HSE06 run on Bi2AsS (R-3m) finished: V/N = 26 Å3/atom
r²SCAN run on Li7O2I3 (I4/mmm) finished: minimum optical phonon frequency ω_min at the Γ point (imaginary modes negative) = 49.40 1/cm, orientationally averaged electronic relative permittivity ε_r,∞ = 3.753, long-wavelength index of refraction (isotropic average) = 1.937
PET-OMat-S (machine-learned potential) run on Be3Zn2S5 (R3m) finished: G_VRH = 46.79 GPa, VRH-averaged elastic modulus E = 117.7 GPa, elastic modulus C11 = 146.0 GPa, elastic modulus C12 = 47.44 GPa, elastic modulus C13 = 41.08 GPa, elastic modulus C33 = 177.3 GPa
PBEsol run on Mo6IrCu (Pm-3) finished: Poisson's ratio from the Hill-averaged bulk and shear moduli = 0.350, polycrystalline longitudinal sound velocity = 5.872 km s⁻¹, shear sound speed (polycrystalline) = 2.821 km s⁻¹, θ_D from the mean sound velocity = 385.3 K
PET-MAD-S 1.6 (machine-learned potential) run on MgAg2SiS4 (I-4) finished: V/N = 22 Å3/atom
HSE06 run on Ba3Mg3AsN2H3 (R3) finished: ΔH_f = -0.6 eV per atom
sX-LDA run on CaIn2PbBr6 (R3), -1.5% uniaxial strain parallel to [0001] finished: computed minimum direct energy gap = 3.366 eV
OFR2 run on half-Heusler TiIrAs finished: V/N = 17 Å3/atom
HSE06+D3 run on AuC2N3 (Cmcm), +2.4% biaxial strain in the (001) plane finished: computed minimum direct energy gap = 3.961 eV, E_strain = 0.260 meV per atom, half-trace of the in-plane stress tensor (compression negative) = 0.369 GPa
r²SCAN run on W2V3 (Fmmm), on the lattice of Ta2V3 finished: avg. NN distance r_NN = 2.607 Å, mean distance d_avg of the 14 nearest atoms from the W site = 2.926 Å
MS1 run on InTe (Fm-3m), +1.5% shear strain between [001] and [110] finished: DOS within ~0.2 eV of E_F = 0.456 states/eV per atom, average v_F = 10.23 10⁵ m/s, E_strain = 0.436 meV per atom, stress in shear = 0.265 GPa
PBEsol run on LaMg6In2 (P4/mmm), in the SrMg6In2 lattice finished: minimum optical phonon frequency ω_min at the Γ point (imaginary modes negative) = 55.62 1/cm
rVV10 run on BiIn2SbTe6 (Pm) finished: minimum optical phonon frequency ω_min at the Γ point (imaginary modes negative) = 28.82 1/cm
LC-ωPBE run on Na2ThAs2 (P-3m1), -1.2% isotropic strain within the (11-20) plane finished: minimum optical phonon frequency ω_min at the Γ point (imaginary modes negative) = 106.1 1/cm
r²SCAN+D3(BJ) run on AsP3O4F4 (P1) finished: lattice parameter a = 5.249 Å, cell length b = 6.387 Å, lattice constant c = 6.622 Å, density = 2.691 g/cm^3, avg. NN distance r_NN = 1.631 Å
r²SCAN+SOC run on BaSrPdAg (Amm2), -2% isotropic strain within the (001) plane finished: computed energy gap = 0.0 eV